Simulation summary

| Crystal | System | Functional | Remark | Q_B(La), relaxed site [e] | Bader volume of La at its equilibrium site [Å^3] | Atomic magnetic moment of La at a local energy minimum [μ_B] | d_NN of La at its relaxed site [Å] |
|---|---|---|---|---|---|---|---|
| single interstitial La atom in a-MoN | largest interstitial voids as initial sites, relaxed, arithmetic mean over sites | r²SCAN | a learned potential made the glass | 1.80 | 18.1 | 0 | 2.35 |